DFT results

1. trigonal potassium barium bismuth fluoride (KBaBiF6) in No. 143: HSE06 hybrid DFT calculated E_gap 6.92 eV
2. orthorhombic barium calcium cadmium phosphide (BaCaCdP2) in No. 36: HSE06 hybrid DFT calculated E_gap 1.64 eV